| crystal | system | theory | remark | calculated harmonic O-H stretch frequency [cm-1] | O–H bond length [angstrom] | Q<sub>B</sub>(H) [e] |
|---|---|---|---|---|---|---|
| interstitial H in a-InGaZnO<sub>4</sub> cooled at a rate of 3 K ps⁻¹ | +1 charge, hydroxyl H on an O linked to Zn at 2.01, 2.03 Å and In at 2.19 Å, next O at 1.68 Å from H | r²SCAN | a learned potential made the glass; this method's wavenumbers just missed their lab check | 2955 | 1.004 | 0.62 |